Computed values

* C26H10F2N4S2 (space group P-1): r²SCAN+D3(BJ) (remark: doubtful: the cell isn't fully relaxed) electron effective mass m* 1.40 mₑ
* Ni₄Au₅ (space group I4/mmm): WC magnetic moment per atom 0.15 μB per atom
* KAsSn₂O₆ (space group Amm2), at 6 gigapascals: PBEsol electron effective mass m* 0.41 mₑ
* Co₂Sn₃ (space group R3̄c): PBEsol+DMFT largest long-lived d-shell local moment in the paramagnetic state 0.202 Bohr magnetons, maximum equal-time d-shell moment 1.364 Bohr magnetons, mass enhancement m*/m 1.357
* FePdAs (space group P4/nmm): r2SCAN density of states within about 0.2 eV of the Fermi energy 0.683 states/eV per atom, spin polarization near E_F -32.97 %, largest single-site spin moment (m_max) 2.884 Bohr magnetons
* MnTiF₆ (space group P1̄): r2SCAN formation enthalpy -3.43 eV atom⁻¹
* RhAgCu₂ (space group Pmm2): PBEsol density of states within about 0.2 eV of the Fermi energy 0.710 states/eV per atom
* CoNi₂In₃ (space group P3̄m1): r²SCAN+rVV10 magnetic moment per atom 0.29 μB per atom